CsNa₂SbS₄ [I4̄2m, tetragonal]; r²SCAN; ε_∞ (isotropic average): 3.564; direction-averaged n(0): 1.888; birefringence (n_e − n_o): 0.013
La₃CSb [Pm3̄m, cubic]; GGA-PBEsol (remark: without LO-TO splitting); maximum zone-center phonon frequency (no LO-TO splitting): 274 cm-1
ordered Ba₀.₅Ca₀.₅RhGe [P4mm, tetragonal]; HSE (remark: doubtful: it includes the strain energy of another functional's geometry); E_form: -0.83 eV atom⁻¹
LaLuNb₂O₈ [Cm, monoclinic], +2% equibiaxial strain in (001); mBEEF; calculated E_g: 3.15 eV